Calculations on MoZn3N4 in No. 31 with MPB, on r²SCAN with the gap of HSE06 yield a lower wavelength bound of a waveguide's anomalous-dispersion regime of 661 nm.